Calculated properties

O vacancy near where SiO2 meets the (1-100) face of 4H-SiC, 1.3 Å into the amorphous SiO2 from interface 1, at a site bonded to 2 Si by TASK (remark: one site in one model; shallow levels aren't counted) => stable charge across the gap of 4H-SiC 0.00 e